Relaxed structures from a DFT study of a free-standing (100) film of 6 cation layers cut from β (C2/m) Ga2O3; indexed on a 12.2 × 3.0 × 5.8 Å cell, 2×1 cell, with 2 × (O replaced by 2 F) on each face per 35 Å² cell

They can include metastable forms, forms that only their symmetry keeps from distorting, and reference structures, such as a clean host or a free molecule. Many lattices were held, and may come from another functional. Learned potentials proposed many of the starting structures, and made any amorphous part.

A film (8 F, 24 Ga and 32 O atoms), relaxed in r2SCAN+rVV10:
64
Lattice="6.0842 0 0 0 5.8131 0 0 0 34.3" pbc="T T F"
F 5.948 3.015 6.999
F 5.936 5.807 8.634
Ga 0.255 3.342 8.659
F 3.954 1.346 9.035
O 1.808 4.373 9.092
O 1.421 1.946 9.34
Ga 3.001 2.963 9.52
O 4.672 3.821 9.494
Ga 1.43 0.192 9.911
Ga 4.601 5.637 10.006
O 3.027 0.009 11.076
O 6.073 0.066 11.17
O 3.044 2.853 11.428
F 0.036 2.893 11.502
Ga 1.6 2.924 12.513
Ga 4.525 2.924 12.46
Ga 3.045 5.757 12.983
Ga 0.004 5.753 13.057
O 4.569 4.549 13.235
O 1.521 1.28 13.296
O 4.573 1.294 13.288
O 1.524 4.552 13.266
O 0 0.126 15.113
O 3.049 0.135 15.103
O 3.041 2.724 15.138
O 0.005 2.713 15.151
Ga 1.526 1.47 15.303
Ga 4.563 1.48 15.295
Ga 0.003 4.322 16.036
Ga 3.043 4.335 16.028
O 1.525 4.356 17.079
O 4.564 4.355 17.076
O 1.522 1.402 17.224
O 4.567 1.4 17.221
Ga 0.001 1.422 18.272
Ga 3.046 1.435 18.263
Ga 1.52 4.276 19.005
Ga 4.567 4.286 18.997
O 3.047 3.043 19.148
O 6.082 3.033 19.162
O 0.007 5.622 19.197
O 3.041 5.631 19.186
O 4.565 1.206 21.032
O 1.531 4.463 21.011
O 4.562 4.478 21.003
O 1.526 1.209 21.064
Ga 3.044 0.006 21.242
Ga 0.001 0 21.315
Ga 1.482 2.833 21.842
Ga 4.642 2.834 21.784
F 3.079 2.866 22.797
O 0 2.905 22.871
O 3.029 5.693 23.128
O 6.067 5.749 23.222
Ga 1.556 0.121 24.292
Ga 4.47 5.566 24.387
O 1.628 1.938 24.802
Ga 6.04 2.796 24.778
O 4.46 3.812 24.961
O 4.849 1.386 25.205
F 0.909 4.413 25.265
Ga 3.295 2.413 25.639
F 2.891 5.767 25.665
F 2.904 2.733 27.301

A film (8 F, 24 Ga and 32 O atoms), relaxed in r2SCAN+rVV10:
64
Lattice="6.0842 0 0 0 5.8131 0 0 0 33.6" pbc="T T F"
F 3.009 2.905 7
F 3.028 5.792 8.407
Ga 3.033 2.903 8.749
F 1.287 1.49 8.861
O 4.635 1.829 8.887
O 1.423 3.96 8.927
F 4.765 4.292 8.892
Ga 6.072 2.888 9.213
Ga 4.462 0.201 9.72
Ga 1.594 5.603 9.728
O 6.068 5.808 10.705
O 3.034 2.883 10.826
O 3.028 0.023 10.884
O 6.069 2.853 11.06
Ga 1.567 2.892 11.978
Ga 4.493 2.903 11.986
Ga 6.072 5.718 12.682
O 1.51 4.508 12.84
Ga 3.032 5.714 12.783
O 1.517 1.29 12.92
O 4.545 1.289 12.915
O 4.551 4.506 12.864
O 6.074 0.125 14.73
O 3.031 0.121 14.767
O 3.033 2.728 14.813
O 6.074 2.726 14.833
Ga 1.506 1.509 14.921
Ga 4.559 1.508 14.92
Ga 3.033 4.326 15.722
Ga 6.075 4.345 15.699
O 1.507 4.375 16.75
O 4.558 4.377 16.75
O 1.516 1.394 16.853
O 4.55 1.393 16.852
Ga 3.034 1.424 17.903
Ga 6.075 1.443 17.88
Ga 1.518 4.26 18.681
Ga 4.549 4.261 18.682
O 3.033 3.043 18.769
O 6.075 3.042 18.789
O 6.075 5.648 18.835
O 3.032 5.644 18.872
O 4.554 1.264 20.738
O 1.504 4.48 20.681
O 4.561 4.481 20.687
Ga 6.075 0.056 20.818
O 1.511 1.263 20.761
Ga 3.034 0.052 20.92
Ga 1.45 2.879 21.624
Ga 4.607 2.867 21.616
O 3.031 2.921 22.542
O 6.077 5.75 22.718
O 6.067 2.888 22.776
O 3.036 5.78 22.897
Ga 1.426 0.176 23.874
Ga 4.642 5.579 23.882
Ga 3.032 2.893 24.389
F 4.336 1.487 24.709
O 1.597 1.819 24.675
O 4.47 3.951 24.713
F 1.729 4.288 24.742
Ga 6.072 2.876 24.851
F 6.075 5.803 25.195
F 6.083 2.864 26.6

A film (8 F, 24 Ga and 32 O atoms), relaxed in r2SCAN+rVV10:
64
Lattice="6.0842 0 0 0 5.8131 0 0 0 34" pbc="T T F"
F 6.074 2.899 7.022
F 0.001 5.784 8.428
Ga 0.002 2.893 8.771
F 4.348 1.485 8.887
O 1.607 1.822 8.912
O 4.478 3.952 8.946
F 1.738 4.284 8.917
Ga 3.044 2.881 9.239
Ga 1.434 0.193 9.742
Ga 4.651 5.594 9.749
O 3.041 5.803 10.726
O 0.008 2.882 10.849
O 6.083 0.019 10.905
O 3.044 2.852 11.085
Ga 1.468 2.902 12.009
Ga 4.626 2.891 12.002
Ga 3.043 5.718 12.702
Ga 0.002 5.716 12.803
O 1.517 1.287 12.935
O 4.572 1.288 12.941
O 1.522 4.505 12.887
O 4.566 4.507 12.865
O 0.003 0.124 14.787
O 3.045 0.126 14.752
O 0.003 2.723 14.826
O 3.045 2.722 14.845
Ga 1.53 1.506 14.945
Ga 4.56 1.507 14.946
Ga 0.005 4.324 15.726
Ga 3.044 4.34 15.708
O 1.527 4.367 16.757
O 4.564 4.369 16.753
O 1.522 1.401 16.878
O 4.57 1.398 16.879
Ga 0.004 1.427 17.932
Ga 3.046 1.442 17.918
Ga 1.523 4.283 18.682
Ga 4.569 4.294 18.673
O 0.001 3.039 18.825
O 3.049 3.048 18.813
O 0.01 5.632 18.871
O 3.043 5.642 18.858
O 1.529 1.219 20.74
O 4.568 1.216 20.709
O 1.535 4.472 20.684
O 4.565 4.486 20.676
Ga 3.048 0.018 20.914
Ga 0.004 0.012 20.988
Ga 1.486 2.843 21.517
Ga 4.645 2.844 21.461
O 0.003 2.917 22.545
F 3.082 2.877 22.474
O 3.033 5.703 22.802
O 6.072 5.761 22.896
Ga 1.562 0.133 23.966
Ga 4.474 5.577 24.062
O 1.632 1.949 24.477
Ga 6.044 2.806 24.451
O 4.464 3.823 24.634
O 4.853 1.396 24.882
F 0.915 4.423 24.935
Ga 3.299 2.425 25.316
F 2.896 5.778 25.341
F 2.909 2.747 26.978
